Formula; Symmetry; System; Functional; Remark; Result
ordered Cd0.5Zn0.5Te; #115; Bi dopant on a Te site, 25% Bi substitution; PBEsol; -; "lattice constant c 6.568 Å; mean distance from the doped site to its 4 nearest neighbours 2.755 Å; change in volume per atom 0.964 %"
scandium tantalate (ScTaO4); #119; Cl dopant on an O site (next to 1 Sc and 2 Ta), 1-in-20 replacement; PBEsol; -; "lattice constant c 10.05 Å; mean distance from the doped site to its 3 nearest neighbours 2.498 Å; change in volume per atom 2.780 %"
cadmium hafnate (CdHfO3); #155; -; PBE; doubtful; lattice constant c 14.79 Å
lithium sodium carbonate (NaLiCO3); #12; -; PBEsol; doubtful; lattice constant c 5.915 Å